Simulation summary

Q: What does LAK on r2SCAN geometries give for an O atom (neighbours Ga at 1.81 Å (which has 4 O), Zn at 1.92 Å (4 O), Zn at 2.04 Å (5 O); 2.57 Å from the defect) at interstitial H (charge 0; as H on metal; nearest metals Zn at 1.7 Å, In at 2.2 Å, Ga at 2.7 Å, Ga at 3.1 Å and Ga at 3.2 Å) in am-InGaZnO4 (remark: a learned potential made the glass; the structure isn't a minimum in HSE06; this form is never the stable one in HSE06)?
A: The net s spin on the atom (in its PAW sphere) is 0.003 electrons and the net p spin on the atom (in its PAW sphere) is 0.124 electrons.